r2SCAN gives Pd3Au3Zn2Al4 in Immm a total magnetic moment per atom of 0.00 μB/atom.
r2SCAN gives Na2Ba4O10 in C2/m a density of 4.97 g/cm^3, an energy above the lowest-energy combination of other phases of 12 meV atom⁻¹ and a cohesive energy Ec of 4.27 eV/atom.
DD-r²SCANH with spin-orbit coupling predicts that Zn2TiSnN4 in Pmn21 has a lowest direct band-to-band transition energy minus band gap in DD-r2SCANH of 0.08 eV.
r2SCAN predicts that In3CuP2S2 in P-4m2 has a density of 4.73 g/cm^3, an energy above the lowest-energy combination of other phases of 15 meV atom⁻¹ and a cohesive energy Ec of 3.47 eV/atom.
r2SCAN gives Nd2SiO5 in C2/c (remark: 4f moments left out) a total magnetic moment per atom of 0.00 μB/atom.
r2SCAN gives ZrMgN2 in Fd-3m a density of 5.18 g/cm^3 and a cohesive energy Ec of 5.84 eV/atom.
r2SCAN gives hafnium germanate (HfGeO4) in I41/amd an electronic dielectric constant of 4.00, a lowest zone-center optical phonon frequency of 115 cm⁻¹ and a maximum zone-center phonon frequency with LO-TO splitting of 921 cm⁻¹.
HSE06 gives gallium vanadate (GaVO4) in I-4 a smallest HSE06 direct gap between the first and second conduction bands near the band edge (up to 5 eV) of 0.41 eV.
r2SCAN gives RuCa3O in Pm-3m a bulk modulus B of 60 GPa.
r²SCAN+rVV10 gives Bi3CaBa6KTe3 in R3 a calculated direct band gap of 1.59 eV.
PBE0 predicts that Ga3F8 in C2/c has a calculated Eg of 4.55 eV.
r²SCAN, against HSE06's band edges gives K_Ba in ZnBa3O4 in R-3c a distance of the deepest charge transition level from the closer band edge of 0.59 eV and an acceptor transition level of the dopant relative to the valence-band maximum of 0.59 eV.
r2SCAN gives HfZn16Cd15SiTe31 in Cm a total magnetic moment per atom of 0.00 μB/atom.
r2SCAN gives Au2OsZrHf in I4mm an average volume per atom of 18.0 Å³/atom.
HSE06 gives Sn4TiBe5Cu4Li6S20 in I-4 a calculated Eg of 2.55 eV.
r²SCAN+U predicts that the Mo2BeO4(101) surface in Pnma has an E_surf of 1.90 J/m².